Simulation summary

compound & symmetry & method & formation enthalpy [eV/atom] \\
\hline
NiBi2 & C2/m & SevenNet-0 (machine-learned potential) & -0.08 \\